[rev-vdW-DF2] one arsenic atom incorporated on the aluminum sublattice of RhAl at 4.3 Å below the Al/Rh-terminated (110) face: height of As above the clean surface's top atoms = -4.30 Å, displacement of As from the lattice site = 0.01 Å, distance from As to the nearest Rh = 2.50 Å, distance from As to the nearest Al = 3.04 Å, Bader charge of As = 0.14 e, largest displacement of a host atom = 0.08 Å
[rev-vdW-DF2] one arsenic atom incorporated on the molybdenum sublattice of tetragonal MoSi2 at 3.1 Å below the silicon-terminated (112) face, As relaxes off the site: height of As above the clean surface's top atoms = -2.23 Å, displacement of As from the lattice site = 0.85 Å, distance from As to the nearest Si = 2.58 Å, distance from As to the nearest Mo = 2.69 Å, Bader charge of As = -0.32 e, largest displacement of a host atom = 0.99 Å
[rev-vdW-DF2] single As dopant replacing a host atom 2.2 Å under the Ir(111) surface: height of As above the clean surface's top atoms = -1.98 Å, displacement of As from the lattice site = 0.20 Å, distance from As to the nearest Ir = 2.61 Å, Bader charge of As = 0.48 e, largest displacement of a host atom = 0.08 Å
[rev-vdW-DF2] Al-terminated RuAl(100) slab with As substituted at one Al site 5.8 Å below the surface: height of As above the clean surface's top atoms = -5.78 Å, displacement of As from the lattice site = 0.01 Å, distance from As to the nearest Ru = 2.54 Å, distance from As to the nearest Al = 2.99 Å, Bader charge of As = 0.02 e, largest displacement of a host atom = 0.07 Å